First-principles data

Compound & Case & Theory & Remark & Result \\
\hline
isolated neutral Cr–Co atom pair & lowest state found, E(AB) − E(A) − E(B) & scalar-relativistic r²SCAN & not checked against measurements; r2SCAN's free Co atom has a configuration that isn't the lowest in CCSD(T) & pair interaction energy at an interatomic distance of 1.4 Å 5.059 eV; pair interaction energy at an interatomic distance of 1.5 Å 2.653 eV; pair interaction energy at an interatomic distance of 1.6 Å 1.325 eV; pair interaction energy at an interatomic distance of 1.8 Å -0.064 eV; pair interaction energy at an interatomic distance of 2 Å -0.919 eV \\
an isolated pair of neutral B and Ca atoms & lowest electronic state found, relative to the separate atoms & scalar-relativistic ωB97M-V & not checked against measurements & pair interaction energy at an interatomic distance of 0.35 Å 704.5 eV; pair interaction energy at an interatomic distance of 0.4 Å 506.9 eV; pair interaction energy at an interatomic distance of 0.45 Å 378.1 eV; pair interaction energy at an interatomic distance of 0.5 Å 291.2 eV; pair interaction energy at an interatomic distance of 0.6 Å 181.8 eV; pair interaction energy at an interatomic distance of 0.7 Å 113.0 eV \\
an isolated pair of neutral Ar and I atoms & lowest electronic state found, relative to the separate atoms & scalar-relativistic Hartree-Fock & not checked against measurements & pair interaction energy at an interatomic distance of 2 Å 6.745 eV; pair interaction energy at an interatomic distance of 2.2 Å 3.715 eV; pair interaction energy at an interatomic distance of 2.4 Å 2.050 eV; pair interaction energy at an interatomic distance of 2.6 Å 1.131 eV; pair interaction energy at an interatomic distance of 2.8 Å 0.621 eV; pair interaction energy at an interatomic distance of 3 Å 0.338 eV \\
isolated neutral Be–Sb atom pair & lowest state found, E(AB) − E(A) − E(B) & scalar-relativistic MP2 & not checked against measurements & pair interaction energy at an interatomic distance of 1.5 Å 6.282 eV; pair interaction energy at an interatomic distance of 1.6 Å 3.744 eV; pair interaction energy at an interatomic distance of 1.8 Å 0.811 eV; pair interaction energy at an interatomic distance of 2 Å -0.154 eV; pair interaction energy at an interatomic distance of 2.2 Å -0.693 eV \\
isolated neutral V–Rb atom pair & lowest state found, E(AB) − E(A) − E(B) & scalar-relativistic MP2 & not checked against measurements & pair interaction energy at an interatomic distance of 0.35 Å 4075.6 eV; pair interaction energy at an interatomic distance of 0.4 Å 2783.8 eV; pair interaction energy at an interatomic distance of 0.45 Å 1967.5 eV; pair interaction energy at an interatomic distance of 0.5 Å 1439.6 eV; pair interaction energy at an interatomic distance of 0.6 Å 832.2 eV; pair interaction energy at an interatomic distance of 0.7 Å 506.0 eV \\
isolated neutral Na–Cu atom pair & lowest state found, E(AB) − E(A) − E(B) & scalar-relativistic r²SCAN & not checked against measurements & pair interaction energy at an interatomic distance of 1 Å 48.98 eV; pair interaction energy at an interatomic distance of 1.1 Å 29.75 eV; pair interaction energy at an interatomic distance of 1.2 Å 18.29 eV; pair interaction energy at an interatomic distance of 1.3 Å 11.34 eV; pair interaction energy at an interatomic distance of 1.4 Å 7.018 eV; pair interaction energy at an interatomic distance of 1.5 Å 4.234 eV \\
isolated neutral Ar–Hg atom pair & lowest state found, E(AB) − E(A) − E(B) & scalar-relativistic CCSD(T) & not checked against measurements & pair interaction energy at an interatomic distance of 1 Å 163.6 eV; pair interaction energy at an interatomic distance of 1.1 Å 108.5 eV; pair interaction energy at an interatomic distance of 1.2 Å 73.46 eV; pair interaction energy at an interatomic distance of 1.3 Å 50.40 eV; pair interaction energy at an interatomic distance of 1.4 Å 34.91 eV; pair interaction energy at an interatomic distance of 1.5 Å 24.39 eV \\
isolated neutral F–Re atom pair & lowest state found, E(AB) − E(A) − E(B) & scalar-relativistic r²SCAN & not checked against measurements; lacks spin-orbit coupling, which matters here & pair interaction energy at an interatomic distance of 1.4 Å 2.710 eV; pair interaction energy at an interatomic distance of 1.5 Å -1.027 eV; pair interaction energy at an interatomic distance of 1.6 Å -3.090 eV \\
an isolated pair of neutral P and Mn atoms & lowest electronic state found, relative to the separate atoms & scalar-relativistic MP2 & not checked against measurements & pair interaction energy at an interatomic distance of 1.8 Å 1.111 eV; pair interaction energy at an interatomic distance of 2 Å -0.131 eV \\
isolated neutral Ga–Ge atom pair & lowest state found, E(AB) − E(A) − E(B) & scalar-relativistic PBE0 & not checked against measurements & pair interaction energy at an interatomic distance of 0.6 Å 865.5 eV; pair interaction energy at an interatomic distance of 0.7 Å 506.1 eV; pair interaction energy at an interatomic distance of 0.8 Å 296.8 eV; pair interaction energy at an interatomic distance of 0.9 Å 171.7 eV; pair interaction energy at an interatomic distance of 1 Å 102.8 eV; pair interaction energy at an interatomic distance of 1.1 Å 63.43 eV \\
isolated neutral K–Xe atom pair & lowest state found, E(AB) − E(A) − E(B) & scalar-relativistic Hartree-Fock & not checked against measurements & pair interaction energy at an interatomic distance of 2 Å 10.17 eV; pair interaction energy at an interatomic distance of 2.2 Å 5.700 eV; pair interaction energy at an interatomic distance of 2.4 Å 3.183 eV; pair interaction energy at an interatomic distance of 2.6 Å 1.786 eV; pair interaction energy at an interatomic distance of 2.8 Å 1.021 eV; pair interaction energy at an interatomic distance of 3 Å 0.606 eV \\
an isolated pair of neutral P and W atoms & lowest electronic state found, relative to the separate atoms & scalar-relativistic CCSD(T) & not checked against measurements & pair interaction energy at an interatomic distance of 0.45 Å 2165.4 eV; pair interaction energy at an interatomic distance of 0.5 Å 1555.6 eV; pair interaction energy at an interatomic distance of 0.6 Å 848.9 eV; pair interaction energy at an interatomic distance of 0.7 Å 500.7 eV; pair interaction energy at an interatomic distance of 0.8 Å 309.7 eV \\
isolated neutral Mg–Nb atom pair & lowest state found, E(AB) − E(A) − E(B) & scalar-relativistic Hartree-Fock & not checked against measurements & pair interaction energy at an interatomic distance of 1.1 Å 68.52 eV; pair interaction energy at an interatomic distance of 1.2 Å 46.79 eV; pair interaction energy at an interatomic distance of 1.3 Å 32.27 eV; pair interaction energy at an interatomic distance of 1.4 Å 22.65 eV; pair interaction energy at an interatomic distance of 1.5 Å 16.03 eV; pair interaction energy at an interatomic distance of 1.6 Å 11.36 eV \\
an isolated pair of neutral Ne and Tc atoms & lowest electronic state found, relative to the separate atoms & scalar-relativistic MP2 & not checked against measurements & pair interaction energy at an interatomic distance of 1.3 Å 19.95 eV; pair interaction energy at an interatomic distance of 1.4 Å 13.22 eV; pair interaction energy at an interatomic distance of 1.5 Å 9.077 eV; pair interaction energy at an interatomic distance of 1.6 Å 6.342 eV; pair interaction energy at an interatomic distance of 1.8 Å 2.940 eV; pair interaction energy at an interatomic distance of 2 Å 1.504 eV \\
isolated neutral Ar–Pd atom pair & lowest state found, E(AB) − E(A) − E(B) & scalar-relativistic CCSD(T) & not checked against measurements & pair interaction energy at an interatomic distance of 1.3 Å 30.97 eV; pair interaction energy at an interatomic distance of 1.4 Å 20.08 eV; pair interaction energy at an interatomic distance of 1.5 Å 12.84 eV; pair interaction energy at an interatomic distance of 1.6 Å 8.044 eV; pair interaction energy at an interatomic distance of 1.8 Å 2.906 eV; pair interaction energy at an interatomic distance of 2 Å 0.870 eV \\
isolated neutral Li–Se atom pair & lowest state found, E(AB) − E(A) − E(B) & scalar-relativistic r²SCAN & not checked against measurements & pair interaction energy at an interatomic distance of 0.35 Å 603.0 eV; pair interaction energy at an interatomic distance of 0.4 Å 442.9 eV; pair interaction energy at an interatomic distance of 0.45 Å 331.1 eV; pair interaction energy at an interatomic distance of 0.5 Å 248.9 eV; pair interaction energy at an interatomic distance of 0.6 Å 142.5 eV; pair interaction energy at an interatomic distance of 0.7 Å 84.54 eV \\